Calculated properties

Formula; Space group; Functional; Mean Li half-cell voltage on discharge to 0.05 V [V]; Specific capacity Q for Li at potentials ≥ 0.05 V [mAh/g]; Volume change on Li uptake down to 0.05 V [%]
TiWP2; P-3m1; DFT-r2SCAN; 0.63; 445; 123